Simulation summary

r2SCAN run on TlCuFeS2 (space group Cc) finished: maximum altermagnetic spin splitting = 0.40 eV, average altermagnetic spin splitting = 0.088 eV, altermagnetic (AM) stabilisation energy ΔE = min(E_non-AM) − min(E_AM) = 27.2 meV per magnetic atom
r2SCAN+U run on Cu2Ni2MnF10 (space group P21/c) finished: maximum altermagnetic spin splitting = 0.19 eV, average altermagnetic spin splitting = 0.059 eV, altermagnetic (AM) stabilisation energy ΔE = min(E_non-AM) − min(E_AM) = 3.4 meV per magnetic atom
r2SCAN+U run on BaMnO2 (space group I-42d) finished: maximum altermagnetic spin splitting = 0.06 eV, altermagnetic (AM) stabilisation energy ΔE = min(E_non-AM) − min(E_AM) = 11.0 meV per magnetic atom
r2SCAN+U+rVV10 run on Cs2Cr2Cl5F (space group Cc) finished: maximum altermagnetic spin splitting = 0.20 eV, average altermagnetic spin splitting = 0.044 eV, altermagnetic (AM) stabilisation energy ΔE = min(E_non-AM) − min(E_AM) = 7.5 meV per magnetic atom
r2SCAN+U run on Fe2O(AsO4) (space group C2/c) finished: maximum altermagnetic spin splitting = 0.41 eV, average altermagnetic spin splitting = 0.088 eV
r2SCAN run on NbTcO4 (space group P-421m) finished: maximum altermagnetic spin splitting = 0.49 eV, average altermagnetic spin splitting = 0.105 eV, altermagnetic (AM) stabilisation energy ΔE = min(E_non-AM) − min(E_AM) = 1.5 meV per magnetic atom
r2SCAN+U run on schafarzikite-type NiSb2O4 finished: maximum altermagnetic spin splitting = 0.23 eV, average altermagnetic spin splitting = 0.031 eV, altermagnetic (AM) stabilisation energy ΔE = min(E_non-AM) − min(E_AM) = 2.9 meV per magnetic atom
r2SCAN run on PdF3 (space group P-31c) finished: maximum altermagnetic spin splitting = 0.07 eV, altermagnetic (AM) stabilisation energy ΔE = min(E_non-AM) − min(E_AM) = 17.3 meV per magnetic atom
r2SCAN+U run on LiCoVF6 (space group P42nm) finished: maximum altermagnetic spin splitting = 0.05 eV, average altermagnetic spin splitting = 0.009 eV, altermagnetic (AM) stabilisation energy ΔE = min(E_non-AM) − min(E_AM) = 1.0 meV per magnetic atom
r2SCAN run on CuFeS2 (space group Pna21) finished: maximum altermagnetic spin splitting = 0.08 eV, average altermagnetic spin splitting = 0.011 eV, altermagnetic (AM) stabilisation energy ΔE = min(E_non-AM) − min(E_AM) = 87.9 meV per magnetic atom
r2SCAN+U run on NiFeVO5 (space group C2/c) finished: maximum altermagnetic spin splitting = 0.35 eV, average altermagnetic spin splitting = 0.076 eV, altermagnetic (AM) stabilisation energy ΔE = min(E_non-AM) − min(E_AM) = 22.4 meV per magnetic atom
r2SCAN+U run on CoMnF4 (space group I41md) finished: maximum altermagnetic spin splitting = 0.16 eV, average altermagnetic spin splitting = 0.040 eV, altermagnetic (AM) stabilisation energy ΔE = min(E_non-AM) − min(E_AM) = 8.5 meV per magnetic atom
r2SCAN run on CsMnHO (space group Ima2) finished: maximum altermagnetic spin splitting = 0.12 eV, average altermagnetic spin splitting = 0.013 eV, altermagnetic (AM) stabilisation energy ΔE = min(E_non-AM) − min(E_AM) = 5.0 meV per magnetic atom
r2SCAN run on CuFeO(PO4) (space group Pnma) finished: maximum altermagnetic spin splitting = 0.22 eV, average altermagnetic spin splitting = 0.019 eV, altermagnetic (AM) stabilisation energy ΔE = min(E_non-AM) − min(E_AM) = 23.4 meV per magnetic atom
r2SCAN+rVV10 run on ordered CoI1.5Cl0.5 (space group C2) finished: maximum altermagnetic spin splitting = 0.33 eV, average altermagnetic spin splitting = 0.059 eV, altermagnetic (AM) stabilisation energy ΔE = min(E_non-AM) − min(E_AM) = 9.2 meV per magnetic atom
r2SCAN run on MnSnF4 (space group I41md) finished: maximum altermagnetic spin splitting = 0.29 eV, average altermagnetic spin splitting = 0.046 eV, altermagnetic (AM) stabilisation energy ΔE = min(E_non-AM) − min(E_AM) = 10.0 meV per magnetic atom
r2SCAN+U run on KCr3F9 (space group C2/c) finished: maximum altermagnetic spin splitting = 0.09 eV, average altermagnetic spin splitting = 0.014 eV, altermagnetic (AM) stabilisation energy ΔE = min(E_non-AM) − min(E_AM) = 1.0 meV per magnetic atom
r2SCAN run on ZnMnCrO4 (space group P43) finished: maximum altermagnetic spin splitting = 0.18 eV, average altermagnetic spin splitting = 0.036 eV, altermagnetic (AM) stabilisation energy ΔE = min(E_non-AM) − min(E_AM) = 3.4 meV per magnetic atom
r2SCAN+U+rVV10 run on TlFeBr3 (space group Imma) finished: maximum altermagnetic spin splitting = 0.25 eV, average altermagnetic spin splitting = 0.036 eV, altermagnetic (AM) stabilisation energy ΔE = min(E_non-AM) − min(E_AM) = 12.3 meV per magnetic atom
r2SCAN run on nickel chromate (NiCrO4) (space group Cmcm) finished: maximum altermagnetic spin splitting = 0.16 eV, average altermagnetic spin splitting = 0.026 eV, altermagnetic (AM) stabilisation energy ΔE = min(E_non-AM) − min(E_AM) = 0.2 meV per magnetic atom
r2SCAN+U run on Mn2MoO5 (space group I41/amd) finished: maximum altermagnetic spin splitting = 0.16 eV, average altermagnetic spin splitting = 0.041 eV, altermagnetic (AM) stabilisation energy ΔE = min(E_non-AM) − min(E_AM) = 1.9 meV per magnetic atom
r2SCAN run on LiPd2F5 (space group I41/amd) finished: maximum altermagnetic spin splitting = 0.27 eV, average altermagnetic spin splitting = 0.056 eV, altermagnetic (AM) stabilisation energy ΔE = min(E_non-AM) − min(E_AM) = 12.8 meV per magnetic atom
r2SCAN+rVV10 run on KOsWO6 (space group Ima2) finished: maximum altermagnetic spin splitting = 0.12 eV, average altermagnetic spin splitting = 0.016 eV, altermagnetic (AM) stabilisation energy ΔE = min(E_non-AM) − min(E_AM) = 4.3 meV per magnetic atom
r2SCAN+U run on KCoO2 (space group P41212) finished: maximum altermagnetic spin splitting = 0.27 eV, average altermagnetic spin splitting = 0.039 eV, altermagnetic (AM) stabilisation energy ΔE = min(E_non-AM) − min(E_AM) = 50.8 meV per magnetic atom
r2SCAN+U run on V2SiO5 (space group Fddd) finished: maximum altermagnetic spin splitting = 0.16 eV, average altermagnetic spin splitting = 0.044 eV, altermagnetic (AM) stabilisation energy ΔE = min(E_non-AM) − min(E_AM) = 0.6 meV per magnetic atom
r2SCAN+U run on TiTcO4 (space group I41md) finished: maximum altermagnetic spin splitting = 0.62 eV, average altermagnetic spin splitting = 0.128 eV
r2SCAN+U run on sodium manganese trichloride (NaMnCl3) (space group Pnma) finished: maximum altermagnetic spin splitting = 0.10 eV, altermagnetic (AM) stabilisation energy ΔE = min(E_non-AM) − min(E_AM) = 3.9 meV per magnetic atom
r2SCAN run on Lu2CuRuO6 (space group P21/c) finished: maximum altermagnetic spin splitting = 0.27 eV, average altermagnetic spin splitting = 0.056 eV, altermagnetic (AM) stabilisation energy ΔE = min(E_non-AM) − min(E_AM) = 5.7 meV per magnetic atom
r2SCAN run on Cu2PdF6 (space group P21/c) finished: maximum altermagnetic spin splitting = 0.21 eV, average altermagnetic spin splitting = 0.045 eV, altermagnetic (AM) stabilisation energy ΔE = min(E_non-AM) − min(E_AM) = 0.0 meV per magnetic atom
r2SCAN+U run on MnFeVO5 (space group C2/c) finished: maximum altermagnetic spin splitting = 0.49 eV, average altermagnetic spin splitting = 0.112 eV, altermagnetic (AM) stabilisation energy ΔE = min(E_non-AM) − min(E_AM) = 13.1 meV per magnetic atom
r2SCAN run on LiFe(CN2)2 (space group Pnnm) finished: maximum altermagnetic spin splitting = 0.46 eV, average altermagnetic spin splitting = 0.088 eV, altermagnetic (AM) stabilisation energy ΔE = min(E_non-AM) − min(E_AM) = 44.2 meV per magnetic atom
r2SCAN run on rhombohedral perovskite LaCuO3 finished: maximum altermagnetic spin splitting = 0.12 eV, altermagnetic (AM) stabilisation energy ΔE = min(E_non-AM) − min(E_AM) = 79.9 meV per magnetic atom